- V3Sn (P4/mmm), As substituting for Sn, 1 in 8: HSE06 mean density of states in a window of roughly ±0.4 eV centred on EF 0.637 states/eV per atom